Computed values

Within r2SCAN with HSE06 band edges, As-site N (NAs) in c-BAs is found to have an emission FWHM at 300 K for hole capture in charge state -1 of 0.42 eV.

Within r2SCAN with HSE06 band edges, the Bi vacancy (VBi) in Ti2Ir2BiAs in Pm, No. 6 (site 1a at 0.49 0 0.01) is found to have a PL band width W(300 K) for electron capture by the 0 state of 0.18 eV.

Se-site F (FSe) in CsAs2Se3 in Pnma, No. 62 (site 8d at 0.12 0.51 0.34) was studied in r2SCAN+rVV10 with HSE06 band edges, where its emission FWHM at 300 K for hole capture in charge state 0 equals 0.48 eV.

The Zr vacancy (VZr) in Sr6CaZr(BO3)6 in R-3, No. 148 was studied in r2SCAN with HSE06 band edges, where its PL band width W(300 K) for electron capture by the -3 state equals 0.80 eV.